With LDA, we obtain for NbSi4CGe4 (space group R3m) a cell volume per atom of 18.9 A^3/atom.